Computed values

When CH3Cl on Cu(111) is calculated with RPBE//rev-vdW-DF2 (remark: the same calculation in rev-vdW-DF2 missed its lab check), the adsorption energy ΔE_ads (exothermic negative) is 0.21 eV and the formation energy E_f with respect to gaseous CH4, HCl and H2 is 1.14 eV.
When HF adsorbed on GaN(10-10) with one OH on each top Ga and one H on each top N (molecularly adsorbed at 1.01 per nm²) is calculated with r²SCAN+rVV10 (remark: not checked against measurements), the adsorbate binding energy Eb (more negative = stronger binding) is -0.86 eV.